Computed values

Crystal; Symmetry; Functional; Calculated band gap [eV]
Cs3NiO2(O2); #11; r2SCAN+U; 0.00
LiBeBO3; Cc; DFT (r2SCAN); 7.14
Ba2RhH5; #129; DFT (r2SCAN); 0.47
Co2CrBr6; #58; PBE+U; 1.57